| compound | space group | system | method | electronic DOS in a window of about ±0.2 eV centered on the Fermi energy [states/eV per atom] |
|---|---|---|---|---|
| HfSTe | P3m1 | sheet, 2 layers | LDA | 0.232 |